First-principles data

orthorhombic W-Mo compound W3Mo(010) surface [Cmmm, #65], 6.7 Å thick film; DFT-LDA (remark: doubtful); density of states within about 0.2 eV of the Fermi level 0.927 states/eV per atom